DFT results

compound & space group & system & functional & remark & result & experimental value \\
\hline
AgCu₁₅S₃₂Si₈Zn₈ & P1 & - & r2SCANh & - & calculated band gap in the presence of spin-orbit coupling 2.52 eV; density ρ 4.06 g cm⁻³; formation energy with respect to competing phases 6 meV atom⁻¹ & - \\
BaAl2Te4 & P4/nbm & (100) surface & r2SCAN+rVV10 & - & semi-local DFT electron affinity (EA) 3.76 eV; depth of the valence band maximum below the vacuum level in semilocal DFT 5.56 eV & - \\
Cs2Ag2ZrTe4 & C222 & - & r2SCAN+rVV10 & - & density ρ 5.52 g cm⁻³; formation energy with respect to competing phases -42 meV atom⁻¹; cohesive energy per atom 3.59 eV atom⁻¹ & - \\
Nb3Au & Pm-3n & (211) surface & BEEF-vdW, on RPBE's structures & - & BEEF-vdW hydrogen adsorption energy E_ads -0.88 eV & - \\
Sr7CaTa32O88 & P312 & - & r2SCAN & - & density ρ 7.78 g cm⁻³; formation energy with respect to competing phases 0 meV atom⁻¹; cohesive energy per atom 7.28 eV atom⁻¹ & - \\
La2SbH3 & P-3m1 & - & r2SCAN & - & compression modulus 64 GPa & - \\
Ba₂F₅ & R-3m & - & HSE06 & - & calculated electronic band gap 3.23 eV & - \\
C₄NbZr₃ & R-3m & dilute Ni impurity & r2SCAN & - & enthalpy of solution of Ni 2.02 eV; ΔH_sol(Ni) at saturation 2.03 eV; misfit volume of Ni 8.4 Å³ & - \\
Ag₂GeHgSe₂Te₂ & C2 & point defect Beᵢ & a hydrogen-like model (on r2SCAN+rVV10's band mass) & a hydrogen-like estimate & defect donor level below the conduction band edge 0.01 eV; energy separation between the deepest defect level and the nearest band edge 0.03 eV & - \\
titanium nickelide & P4/mmm & nonmagnetic calculation & r2SCAN & - & calculated electronic band gap 0.00 eV & TiNi (phase not stated): band gap = 0 eV (metallic, no gap) \\
Be₄Nb(112) surface & I4/mmm & - & r2SCAN & - & electron work function 4.90 eV & - \\
Au₃K₇O₂ & I4/mmm & - & r2SCAN & - & shear modulus μ 9 GPa; Young's modulus E 23 GPa & - \\